Simulation summary

Nb₇Ge (I4/mmm, tetragonal) (uniaxially strained by -3% along [110]) was studied in DFT-r2SCAN, where its N(E) within ~0.2 eV of EF equals 1.106 states/eV per atom, its total energy per atom referenced to zero strain equals 5.190 meV/atom and its longitudinal stress in uniaxial tension (+) or compression (−) equals -2.786 GPa. Within MS1, TiNiSi₄ (F222, orthorhombic) (at the lattice parameters of TiNiGe₄) is found to have a N(E) within ~0.2 eV of EF of 0.527 states/eV per atom. LaScPtPdZn4 (Amm2) was studied in DFT-HSE06 (remark: doubtful: it relaxed to a cell whose proportions differ from the given one's by over 8%), where its N(E) within ~0.2 eV of EF equals 0.357 states/eV per atom. Ti₃Ru₂Cu (P4/mmm, tetragonal) (uniaxially strained by +0.8% along [001]) was studied in SG4, where its N(E) within ~0.2 eV of EF equals 0.701 states/eV per atom, its total energy per atom referenced to zero strain equals 0.368 meV/atom and its longitudinal stress in uniaxial tension (+) or compression (−) equals 1.366 GPa. Within DFT-r2SCAN, Fe₄PdAl₂ (R-3m, rhombohedral) (at 2 GPa) is found to have a N(E) within ~0.2 eV of EF of 0.510 states/eV per atom, a degree of spin polarisation around EF of -28.20 % and a highest spin magnetic moment among all atomic sites of 2.532 Bohr magnetons. HfTa₃C₄ (C2/m, monoclinic) was studied in DFT-PBEsol, where its N(E) within ~0.2 eV of EF equals 0.288 states/eV per atom. Within DFT-HSE06, Hf₆ZrTiO₂ (P4/mmm, tetragonal) is found to have a N(E) within ~0.2 eV of EF of 0.502 states/eV per atom. HfZrS₃Te (P3m1, trigonal) was studied in vdW-DF-C09, where its N(E) within ~0.2 eV of EF equals 0.263 states/eV per atom.